Crystal	Theory	Remark	Threshold voltage shift [V]	Thickness gain [Å]	Energy per cation relative to the crystalline oxide [eV]
amorphous SiO2/largely crystalline HfO2 with an oxide layer of 75% Ta and 25% Pr	r²SCAN	a learned potential made the glass	-0.260	3.179	-0.070